{"compound": "MgCa2", "space_group": "Cmcm", "method": "r2SCAN", "bare Drude plasma energy [eV]": 3.90, "lowest of the three principal unscreened plasma energies [eV]": 3.77, "lowest bulk plasmon energy [eV]": 9.22, "negative of the ratio of the real to the imaginary part of the permittivity at 633 nm": 0.86, "opaque-surface solar absorptance α_sol [%]": 28, "luminous transmittance of a 10 nm thick film [%]": 47}